{"formula": "InZnLuY", "sg": "I4/mmm", "xc": "SevenNet-l3i5 (machine-learned potential)", "remark": "doubtful: it relaxed to a cell whose proportions differ from the given one's by over 8%", "bulk modulus [GPa]": 60}
{"formula": "RhAgSe₂", "sg": "R-3m", "xc": "DFT-LDA", "589 nm reflectivity [%]": 53.84, "real part of the complex refractive index at 589 nm": 3.318, "k at 589 nm": 3.179, "real part of the complex refractive index at 193 nm": 1.558, "k at 193 nm": 1.571}
{"formula": "YLi₃As₂", "sg": "P-3m1", "xc": "PET-OMat-S (machine-learned potential)", "VRH shear modulus G [GPa]": 44.61, "E_Hill [GPa]": 105.9, "elastic stiffness constant C11 [GPa]": 123.7, "elastic stiffness constant C12 [GPa]": 25.29, "elastic stiffness constant C13 [GPa]": 23.77, "elastic stiffness constant C33 [GPa]": 114.2}
{"formula": "TiZnN₂", "sg": "I-42d", "case": "+3.38% shear deformation between [001] and [100]", "xc": "DFT (PBEsol)", "remark": "without LO-TO splitting", "highest-frequency Γ mode without LO–TO splitting [1/cm]": 758}